Calculated properties

With RPBE at r²SCAN's lattice, we obtain for a pair made of a silicon antisite on the carbon site and a chlorine dopant on a carbon site in 4H-silicon carbide (4H polytype, +3 charge state, C1 symmetry) a mean separation of the defect's silicon atom from 4 neighbouring silicon atoms of 2.147 Å. With PBEsol at r²SCAN's lattice, we obtain for a pair made of a silicon interstitial and a substitutional tin impurity in diamond cubic silicon (space group Fd-3m) (+2 charge state, C_2v configuration) an average distance between the defect Si atom and 4 neighboring Si atoms (64-site supercell, single k-point) of 2.479 Å. Calculations on a silicon interstitial in zincblende Si0.5Ge0.5 (ordered alloy phase, tetrahedral (Td) center, charge state +2) with RPBE at r²SCAN's lattice (remark: further local modes may be missing) yield an average distance between the defect Si atom and 4 neighboring Si atoms (64-site supercell, single k-point) of 2.483 Å.